| crystal | space group | case | functional | ρ × λ parallel to the c axis [10⁻¹⁶ Ω m²] |
|---|---|---|---|---|
| TaMo2CN2 | P-6m2 | on the lattice of TaNb2CN2 | GGA-PBEsol | 14.73 |
| SrPd2As2 | I4/mmm | - | GGA-PBE | 10.36 |
| anti-rutile dititanium nitride | - | - | GGA-PBE | 7.600 |
| Al$_{3}$Ru$_{2}$Rh | #164 | lattice parameters set to RhNi$_{2}$Al$_{3}$ values | GGA-PBE | 9.598 |
| Zr$_{2}$TaC$_{2}$N | #156 | lattice parameters set to HfZr$_{2}$C$_{2}$N values | GGA-PBEsol | 14.64 |
| Co$_{2}$CaGe$_{2}$ | #139 | - | GGA-PBEsol | 13.22 |
| hexagonal hafnium diboride | - | - | GGA-PBE | 23.39 |
| YNi2P2 | I4/mmm | on the lattice of YNi2Si2 | GGA-PBEsol | 12.27 |
| Fe$_{2}$LaP$_{2}$ | #139 | - | GGA-PBE | 8.178 |
| ordered W$_{0.6}$Mo$_{0.4}$ | #139 | - | GGA-PBEsol | 7.591 |
| ZrTa$_{2}$C$_{3}$ | #139 | - | GGA-PBEsol | 8.832 |
| theta-CuAl$_{2}$ | #140 | - | GGA-PBEsol | 6.754 |